DFT results

| Formula | System | Functional | Computed band gap [eV] |
|---|---|---|---|
| V2S2SeTe | 2D sheet | DFT-PBE | 0.00 |